{"formula": "TiAl", "sg": "P4/mmm", "case": "L10 structure, in tension along [101], other stresses relaxed", "xc": "r²SCAN", "remark": "run without spin, though a magnetic state lies lower at the highest stress", "smallest titanium–aluminum separation at maximum stress between atoms that were neighbours at zero strain [Å]": 2.85, "max. Ti-Al interatomic distance at max. stress (zero-strain neighbor list) [Å]": 3.23, "shortest Ti–Ti bond length at peak stress among bonds present in the unstrained crystal [Å]": 2.8, "largest separation of initially neighboring titanium atoms at the highest stress reached [Å]": 2.80, "shortest Al–Al bond length at peak stress among bonds present in the unstrained crystal [Å]": 2.8, "largest separation of initially neighboring aluminum atoms at the highest stress reached [Å]": 2.80}